Calculated properties

Compound; Case; Method; Remark; Result
aqueous cleavage of the Hf-O bond of Hf(OH)3-OZr(OH)3 (a cluster model of doped or mixed HfO2) by water; hydrolysis in pure water, 3 additional explicit water molecules; r2SCAN-D4/SMD//B3LYP-D4; "this method missed its lab check; the change with temperature is unreliable; the metal has fewer neighbors than in many solids, so may react far more easily than its film; the metal may hold too few waters; ωB97M-V's barriers on metals are below measured ones; forms with a further bridge, which can be much lower, were left out"; common logarithm of the transition-state theory (TST) rate per bond per second in pure water at 80 °C 5.7
aqueous oxidation of the Si-Si bond of SiH2-SiH2 in the ring SiH2(SiH2)4 (a cluster model of amorphous silicon) by H2O2; extra explicit H2O: 3, etchant: 1 mol/L, reaction type: multistep oxidation; LC-ωPBE-D3(BJ)/SMD//B3LYP-D4; "this method missed its lab check; the change with temperature is unreliable"; lg(k/s⁻¹) per bond from Eyring theory at 80 °C and c(etchant) = 1 mol/L -11.4
Si–Ge oxidation by H2O2(aq) in SiGe modeled as the SiH2(GeH3)-GeH3 cluster; +4 explicit H2O, 1 M etchant, 1-step oxidation; r2SCAN-D4/SMD//B3LYP-D4; "this method missed its lab check; the change with temperature is unreliable; ωB97M-V's barriers for Ge and SiGe are far above those from measured etch rates"; lg(k/s⁻¹) per bond from Eyring theory at 80 °C and c(etchant) = 1 mol/L -0.8
HF-mediated Ge–Si bond scission in the SiGe model cluster GeH2F-SiH3 in water; 3 additional explicit water molecules, 1 M etchant, direct pathway without adduct formation; PBE0-D3(BJ)/SMD//B3LYP-D4; "this method missed its lab check; the change with temperature is unreliable; ωB97M-V's barriers for Ge and SiGe are far above those from measured etch rates"; lg(k/s⁻¹) per bond from Eyring theory at 80 °C and c(etchant) = 1 mol/L -11.6
aqueous Si-O hydrolysis of low-k OSG (cluster model Si(CH3)(OH)2-OH); 3 additional explicit water molecules, pure water, associative mechanism; r2SCAN-D4/SMD//B3LYP-D4; "this method missed its lab check; the change with temperature is unreliable"; "common logarithm of the transition-state theory (TST) rate per bond per second in pure water at 80 °C -3.8; common logarithm of the transition-state theory (TST) rate per bond per second in pure water at 160 °C -2.4"
aqueous oxidation of the Si-As bond of SiF3-AsH2 (a cluster model of arsenic-doped silicon) by H2O2; extra explicit H2O: 3, etchant: 1 mol/L, reaction type: multistep oxidation; ωB97M-V/C-PCM//B3LYP-D4; "this method missed its lab check; the change with temperature is unreliable"; lg(k/s⁻¹) per bond from Eyring theory at 80 °C and c(etchant) = 1 mol/L 0.0
Si–O bond cleavage in the gallium silicate cluster model SiF3–OGa(OH)2(H2O) by F⁻ in aqueous solution; with 3 extra explicit water molecules and 1 M etchant, via an associative route; r2SCAN-D4/SMD//B3LYP-D4; "this method missed its lab check; the change with temperature is unreliable; the metal has fewer neighbors than in many solids, so may react far more easily than its film; the metal may hold too few waters; forms with a further bridge, which can be much lower, were left out"; lg(k/s⁻¹) per bond from Eyring theory at 80 °C and c(etchant) = 1 mol/L 8.6
reaction SiH(SiH3)2-SiH3 + HF2⁻ (Si-Si cleavage, aqueous, Si cluster model); no added explicit waters, c(etchant) = 1 mol dm⁻³, adduct-free direct pathway; PBE0-D3(BJ)/SMD//B3LYP-D4; "this method missed its lab check; the change with temperature is unreliable; B3LYP-D4 and ωB97M-V disagree, so the saddle may be misplaced; a lower path may exist; with so few waters the barrier may be far off"; lg(k/s⁻¹) per bond from Eyring theory at 80 °C and c(etchant) = 1 mol/L -1.7
aqueous etch step in which HF2⁻ breaks the Si-O bond of the Ti-silicate cluster Si(OH)3-OTi(OH)3; with 3 extra explicit water molecules and 1 M etchant, via an associative route; PBE0-D3(BJ)/SMD//B3LYP-D4; "this method missed its lab check; the change with temperature is unreliable; the metal has fewer neighbors than in many solids, so may react far more easily than its film; the metal may hold too few waters; forms with a further bridge, which can be much lower, were left out"; lg(k/s⁻¹) per bond from Eyring theory at 80 °C and c(etchant) = 1 mol/L 5.1
Ge–O bond cleavage in Ge(OH)-OGeOH (a cluster model of GeO) by HF together with H3O⁺ in aqueous solution; reactants plus 3 explicit H2O, preformed etchant complex conc. 1 M, associative mechanism; ωB97M-V/C-PCM//B3LYP-D4; "this method missed its lab check; the change with temperature is unreliable"; log10 of the per-bond transition state theory rate in s⁻¹ at 80 °C with 1 M preformed etchant complex 8.9
wet-chemical oxidation of the Ge-H bond of GeH3-H by H2O2 with added HF in aqueous solution; 3 more explicit waters, c(etchant) = 1 mol/L, etchant preassembled, oxidation in one step; LC-ωPBE-D3(BJ)/SMD//B3LYP-D4; "this method missed its lab check; the change with temperature is unreliable; B3LYP-D4 and ωB97M-V disagree, so the saddle may be misplaced; ωB97M-V's barriers for Ge and SiGe are far above those from measured etch rates"; log10 of the per-bond transition state theory rate in s⁻¹ at 80 °C with 1 M preformed etchant complex -13.9
Si-H bond oxidation by H2O2 together with NH3 in water, with the Si(SiH3)2(OH)-H cluster representing silicon; 3 more explicit waters, c(etchant) = 1 mol/L, etchant preassembled, oxidation in multiple steps; ωB97M-V/C-PCM//B3LYP-D4; "this method missed its lab check; the change with temperature is unreliable"; log10 of the per-bond transition state theory rate in s⁻¹ at 80 °C with 1 M preformed etchant complex -4.1
H3PO4-mediated Si–N bond cleavage in the SiF3-NHSiH3 cluster model of SiN_x in water; with 2 extra explicit water molecules and 1 M etchant, via an associative route; ωB97M-V/C-PCM//B3LYP-D4; "this method missed its lab check; the change with temperature is unreliable; rough, as its top isn't a saddle; ωB97M-V's Si-N barriers are far below those from measured etch rates"; "lg(k/s⁻¹) per bond from Eyring theory at 80 °C and c(etchant) = 1 mol/L 5.5; lg(k/s⁻¹) per bond from Eyring theory at 160 °C and c(etchant) = 1 mol/L 6.3"
acid hydrolysis of the Si–N bond in the silicon nitride cluster model SiF3-NHSi(NH2)3 by H3O⁺ in aqueous solution; with 3 extra explicit water molecules and 1 M etchant, via an associative route; PBE0-D3(BJ)/SMD//B3LYP-D4; "this method missed its lab check; the change with temperature is unreliable; ωB97M-V's Si-N barriers are far below those from measured etch rates"; "lg(k/s⁻¹) per bond from Eyring theory at 80 °C and c(etchant) = 1 mol/L 9.0; lg(k/s⁻¹) per bond from Eyring theory at 160 °C and c(etchant) = 1 mol/L 9.6"
the aqueous cleavage of the Ge-O bond of Ge(SiH3)3-OH (a cluster model of SiGe) by HF; 3 further explicit waters, etchant at 1 mol/L, direct path with no adduct; ωB97M-V/C-PCM//B3LYP-D4; "this method missed its lab check; the change with temperature is unreliable"; lg(k/s⁻¹) per bond from Eyring theory at 80 °C and c(etchant) = 1 mol/L -0.3
acidic Si–O hydrolysis (cluster: Si(CH3)(OH)2-OSiH3, model for: low-k SiCOH, etchant: aq. H3O⁺); with 6 extra explicit water molecules and 1 M etchant, via an associative route; LC-ωPBE-D3(BJ)/SMD//B3LYP-D4; "this method missed its lab check; the change with temperature is unreliable; probably too high, as the hydronium must stay beside the bond"; "lg(k/s⁻¹) per bond from Eyring theory at 80 °C and c(etchant) = 1 mol/L -0.2; lg(k/s⁻¹) per bond from Eyring theory at 160 °C and c(etchant) = 1 mol/L 0.6"